First-principles data

a-InGaZnO$_4$ model prepared by cooling at 270 K/ps, Ga atom (neighbours O at 1.82, 1.84, 1.86, 2.02 and 2.24 Å; nearest metal Zn at 2.99 Å; 2.67 Å from the defect) at interstitial H (charge +1; as a hydroxyl; nearest metals Zn at 2.6 Å, Ga at 2.7 Å, In at 2.7 Å, Zn at 2.7 Å and Zn at 2.8 Å) by DFT-r2SCAN (remark: not checked against measurements; a learned potential made the glass; without the cell's charged background, about 0.2 eV higher per unit of positive charge; with the core hole its sign may differ) -> Ga 1s BE shift (initial state only) vs. mean Ga BE of the defect-free film 0.30 eV, defect-induced initial-state shift in the Ga 1s binding energy of the same atom 0.44 eV